| crystal | symmetry | system | functional | result |
|---|---|---|---|---|
| GaIn3Te2Se2 | Cm, no. 8 | sheet, number of layers: 1 | PBE+D3(BJ) | cleavage energy Ecl 0.28 J/m2 |
| ordered CdI1.5Cl0.5 | - | sheet | PBE0@PBE | calculated band-gap energy 3.95 eV |